1. Ta3TiC2Sn2 (P3m1), neutral Ta interstitial, 32-atom cell: r2SCAN greatest distance moved by any host atom 2.336 Å
2. orthorhombic NiSbSn (No. 31): mBEEF (remark: doubtful: it includes the strain energy of another functional's geometry) E_f -0.22 eV per atom
3. Co2Ni8Zn (C2/m): PBEsol shortest interatomic distance 2.422 Å
4. Pd2Ni6N, (111) film, about 8 Å thick (on the ordered crystal's own axes): HSEsol (remark: doubtful: this k-mesh is coarse for a metal) work function Φ 5.34 eV
5. Fe4PdNi7 (P-1): r²SCAN+rVV10 density of electronic states g(E) within roughly 0.4 eV on either side of the Fermi level 0.778 states/eV per atom, spin polarization ratio near the Fermi energy -64.75 %, maximum atom-resolved spin moment 3.102 Bohr magnetons
6. rhombohedral Co2Sn4Zn (No. 166): MACE-MPA-0 (machine-learned potential) (remark: without LO-TO splitting) highest optical phonon frequency at Γ 198 cm-1
7. rhombohedral HfMgSn2 (10-10) surface (No. 166), slab thickness = 5.7 Å: PBEsol (remark: doubtful) density of electronic states g(E) within roughly 0.2 eV on either side of the Fermi level 0.588 states/eV per atom
8. tetragonal B2GeIr2 (No. 139): r2SCAN lattice constant a 3.158 Å, c-axis length 11.74 Å, density ρ 13.58 g/cm^3, average distance from each atom to its closest neighbor 2.269 Å, mean bond length at the Ge site for 8-fold coordination 2.660 Å
9. triclinic Al2As4Ga3P (No. 1): PBEsol calculated largest gap near E_F 1.164 eV, calculated electronic gap between occupied and empty levels 1.164 eV
10. monoclinic Ag6CsRbS4 (No. 12): r2SCAN Θ_D (elastic) 136.4 K
11. monoclinic BCo2Ni (No. 5), Pd-on-Ni substitution, site fraction 1/8: PBEsol density of electronic states g(E) within roughly 0.4 eV on either side of the Fermi level 1.019 states/eV per atom, spin polarization ratio near the Fermi energy -49.81 %, cell spin magnetic moment 20.4 Bohr magnetons, maximum atom-resolved spin moment 1.526 Bohr magnetons
12. orthorhombic BNZr2 (No. 63): PBEsol E_f -1.38 eV per atom